Crystal & Symmetry & Case & Theory & Remark & Result \\
\hline
Ti$_2$ZrC & Cmmm & - & DFT (PBEsol) & - & volume 15 Å³/atom \\
SrPdH6 & R-3m & - & DFT (PBEsol) & - & energy of formation -0.3 eV/atom \\
Cu$_3$MnNi$_4$ & Fmm2 & - & AM05 & - & net moment 0.6 μB/atom \\
HgF$_2$ & Pnma & +1% uniaxial strain along [100] & DD-r2SCANH & - & calculated smallest direct gap 4.135 eV \\
W$_3$Ti$_2$ & R$\bar{3}$m & +1% biaxial strain in the (0001) plane & DFT (r2SCAN) & - & volume 16 Å³/atom \\
Al$_2$CO & P$\bar{4}$m2 & -1% biaxial strain in the (001) plane & DFT-LDA & - & energy relative to the unstrained cell 1.648 meV/atom; mean in-plane stress, positive in tension -2.311 GPa \\
Al$_2$Ga$_3$N$_4$As & R3m & - & SevenNet-l3i5 (machine-learned potential) & doubtful: it relaxed to a cell whose proportions differ from the given one's by over 8% & volume 13 Å³/atom \\
PbRhMnTi & F$\bar{4}$3m & - & vdW-DF3-opt1 & - & volume 15 Å³/atom \\
Al$_3$CuPt$_2$ & P4/mmm & - & hybrid DFT (HSE06) & - & density of states within about 0.4 eV of the Fermi level 0.237 states/eV per atom; highest zone-centre vibration of the computed cell 343.8 cm⁻¹ \\
Li4CuNBrCl & Imm2 & - & WC & - & volume 16 Å³/atom \\
Al$_6$TeO$_{12}$ & R$\bar{3}$ & - & evGW0@PBEsol & - & calculated smallest direct gap 6.424 eV \\
La2BiO2 & I4/mmm & - & MS-PBEl & - & density of states within about 0.4 eV of the Fermi level 0.156 states/eV per atom \\
SnInCu & F$\bar{4}$3m & - & hybrid DFT (HSE06) & - & density of states within about 0.2 eV of the Fermi level 0.309 states/eV per atom; mean Fermi velocity 13.43 10⁵ m/s \\
AlW & Fd$\bar{3}$m & - & optB88-vdW & - & density of states within about 0.4 eV of the Fermi level 0.346 states/eV per atom \\
Na2GaF5 & P4/mmm & - & AK13 & doubtful & hole mass (harmonic mean over directions) 3.994 m_e \\
In$_2$S$_2$Te & I4$_1$md & - & r2SCAN0 & - & calculated band gap 3.5 eV \\